- Al2AsSb (Pmm2): TASK harmonic average of the effective mass of holes over crystal directions 0.298 m₀
- CaAu2SiTe4 (No. 121): DFT-r2SCAN harmonic average of the effective mass of holes over crystal directions 0.327 m₀
- NaHTe (No. 11): r2SCAN+D3(BJ) (remark: doubtful) harmonic average of the effective mass of holes over crystal directions 0.566 m₀
- Al2CuAsS2 (No. 119): TASK harmonic average of the effective mass of holes over crystal directions 0.794 m₀
- ZnSr2O2Br2 (No. 12): optB86b-vdW harmonic average of the effective mass of holes over crystal directions 1.736 m₀
- Br2ICl (No. 12): rVV10 harmonic average of the effective mass of holes over crystal directions 1.388 m₀, shear modulus (VRH average) 6.17 GPa, E_VRH 16.27 GPa, maximum zone-centre vibrational frequency of the computational cell 238.5 cm⁻¹, mixing enthalpy with respect to Cmcm BrCl and Cmcm BrI -18.80 meV atom⁻¹, νH 0.318
- Na2BiH (I4mm): DFT (LDA) harmonic average of the effective mass of holes over crystal directions 0.144 m₀
- Rb2ZnCdOSe2 (Cm): DFT-r2SCAN harmonic average of the effective mass of holes over crystal directions 0.669 m₀, maximum zone-centre vibrational frequency of the computational cell 620.4 cm⁻¹, mixing enthalpy with respect to C2/m Rb2Cd2OSe2 and C2/m Rb2Zn2OSe2 8.337 meV atom⁻¹
- In3CuP2Te2 (No. 115): TASK harmonic average of the effective mass of holes over crystal directions 0.226 m₀
- Li2CsN (No. 1): PBEsol+SOC harmonic average of the effective mass of holes over crystal directions 1.315 m₀
- CdNaP (No. 216): DFT-r2SCAN harmonic average of the effective mass of holes over crystal directions 0.141 m₀
- Na3Fr2I3Cl2 (No. 8): DFT-HSE06 (remark: doubtful) harmonic average of the effective mass of holes over crystal directions 2.075 m₀
- Mg4Rb2KCsP4 (No. 107): r2SCAN+D3(BJ)-ATM+SOC harmonic average of the effective mass of holes over crystal directions 0.834 m₀
- AlScPAs (No. 156): EV93 harmonic average of the effective mass of holes over crystal directions 0.443 m₀
- SnCaK4Se2Te2 (No. 6): DFT-r2SCAN harmonic average of the effective mass of holes over crystal directions 1.592 m₀
- SnZnAgNaS4 (No. 82): r2SCAN+D3(BJ)+SOC (remark: doubtful) harmonic average of the effective mass of holes over crystal directions 0.619 m₀
- Rb3Na2I5 (Immm): DFT-r2SCAN (remark: doubtful) harmonic average of the effective mass of holes over crystal directions 1.174 m₀
- HgMg3S2Te2 (P3m1): DFT-r2SCAN harmonic average of the effective mass of holes over crystal directions 0.298 m₀
- LiK2Cs3Sb2 (No. 166): r2SCAN+D4 (remark: doubtful) harmonic average of the effective mass of holes over crystal directions 1.494 m₀
- Zn4HgS5 (No. 119): DFT-r2SCAN harmonic average of the effective mass of holes over crystal directions 0.399 m₀
- ZnCd3Se4 (No. 8): r2SCAN+D3(BJ) harmonic average of the effective mass of holes over crystal directions 0.303 m₀
- BiCdBaF (No. 129): DFT-r2SCAN harmonic average of the effective mass of holes over crystal directions 0.281 m₀
- MgCd2AsClI2 (Pm): BEEF-vdW (remark: doubtful) harmonic average of the effective mass of holes over crystal directions 0.372 m₀
- Sc2LuLi3Te6 (No. 162): DFT-r2SCAN harmonic average of the effective mass of holes over crystal directions 0.301 m₀, maximum zone-centre vibrational frequency of the computational cell 293.8 cm⁻¹, mixing enthalpy with respect to P-3m1 LiLuTe2 and P-3m1 LiScTe2 2.636 meV atom⁻¹
- GaCd2AgTe4 (No. 31): DFT-PBEsol harmonic average of the effective mass of holes over crystal directions 0.150 m₀, shear modulus (VRH average) 15.45 GPa, E_VRH 41.53 GPa, νH 0.344, vL (polycrystal) 3.310 km s⁻¹
- Zr2CaSrO6 (No. 44): HSE03+SOC (remark: doubtful) harmonic average of the effective mass of holes over crystal directions 2.024 m₀
- MgSrPCl (No. 156): LDA (VWN) harmonic average of the effective mass of holes over crystal directions 0.515 m₀
- HfSi4C5 (P3m1): DFT-r2SCAN harmonic average of the effective mass of holes over crystal directions 0.676 m₀
- Mg5STe4 (No. 119): DFT-r2SCAN harmonic average of the effective mass of holes over crystal directions 0.534 m₀
- Zn4PbSeTe4 (No. 160): TASK harmonic average of the effective mass of holes over crystal directions 0.371 m₀
- NaCP (No. 9): PBEsol+D3(BJ) harmonic average of the effective mass of holes over crystal directions 1.343 m₀
- TiNa2Cl6 (No. 164): DFT-r2SCAN harmonic average of the effective mass of holes over crystal directions 1.694 m₀